When an isolated slab with 8 metal-atom layers built from bulk non-polar Pbcn HfO₂ in the (101) orientation (indexed on a 4.9 × 5.7 × 5.2 Å cell, bare) is calculated with r²SCAN+rVV10 (remark: not checked against measurements), the surface stress component parallel to the 5.71 Å lattice vector (positive = tensile) is 3.35 N/m, the surface stress ⊥ 5.71 Å cell edge (+ tensile, − compressive) is 5.80 N/m and the magnitude of the surface shear stress along the 5.71 Å cell edge is 0.06 N/m.